Calculated properties

BeCdSe2 (space group #26) was studied in MGGAC, where its harmonic mean of the directional hole effective masses equals 0.545 m0.
NaIrS2 (space group R-3m) was studied in DFT (PBEsol), where its harmonic mean of the directional hole effective masses equals 0.922 m0, its modulus of rigidity (Hill average) equals 38.38 GPa, its VRH-averaged elastic modulus E equals 98.38 GPa, its C11 equals 189.2 GPa and its C12 equals 62.72 GPa.
BaCaZnS3 (space group #63) was studied in DFT (PBEsol), where its harmonic mean of the directional hole effective masses equals 0.574 m0.
Within rev-vdW-DF2, NaZnSeH (space group R-3m) is found to have a harmonic mean of the directional hole effective masses of 0.581 m0.
FrLiZnTeSe (space group C2221) was studied in r2SCAN meta-GGA, where its harmonic mean of the directional hole effective masses equals 0.540 m0.
NbCoSi (space group #216) was studied in rSCAN, where its harmonic mean of the directional hole effective masses equals 0.550 m0.
Within r2SCAN meta-GGA, SrGaAlTe4 (space group P4/nbm) is found to have a harmonic mean of the directional hole effective masses of 0.554 m0.
Within r2SCAN meta-GGA, CdZn3Ge2O8 (space group R-3m) is found to have a harmonic mean of the directional hole effective masses of 1.300 m0.
CaMgPCl (space group R-3m) was studied in vdW-DF3-opt1, where its harmonic mean of the directional hole effective masses equals 0.625 m0.
MgCd2SSe2 (space group #36) was studied in SOGGA11, where its harmonic mean of the directional hole effective masses equals 0.603 m0.
Within EV93, BaPb3S4 (space group #65) (remark: doubtful) is found to have a harmonic mean of the directional hole effective masses of 0.209 m0.
Li2TlPBr6 (space group #148) was studied in r2SCAN meta-GGA, where its harmonic mean of the directional hole effective masses equals 0.559 m0.